DFT results

crystal & space group & method & computed band gap [eV] \\
\hline
LiY12Co6 & #204 & r2SCAN & 0.00 \\
PbP2S6 & #146 & HSE06 & 1.04 \\